DFT results

InCoF6 (indium cobalt fluoride) (space group R-3, no. 148), neutral vacant Co site, 32-atom cell by HISS => cell spin magnetic moment 15 μB, maximum spin magnetic moment on a single atom 3.403 μB
L12 PuPd3 by MS0 (remark: doubtful: it includes the strain energy of another functional's geometry) => ΔHf -0.08 eV/atom